| Crystal | Symmetry | Case | Theory | Calculated bandgap [eV] |
|---|---|---|---|---|
| Zn₂CaTe₃ | No. 156 | at 2 GPa | r2SCAN+D3(BJ) | 1.64 |